DFT results

Q: What does SOGGA give for a sheet of HfSnS2Te2 (P2/m) (1 layer)?
A: The DOS near E_F (about ±0.2 eV) is 0.144 states/eV per atom.

Task: estimate the DFT (r2SCAN) result for the hexagonal Ga4MgYb (11-20) surface (P-6m2, #187) (film 8.7 angstroms in thickness).
Answer: DOS near E_F (about ±0.2 eV) 0.692 states/eV per atom